DFT results

A sheet of Mo3ReS8 [Cm] (2 layers) was studied in optB86b-vdW (remark: doubtful), where its electron work function equals 4.50 eV.
the Sn₂LiAs₂(112̄0) surface [R3̄m, no. 166] (6.0 Å thick layer) was studied in r²SCAN, where its electron work function equals 4.23 eV.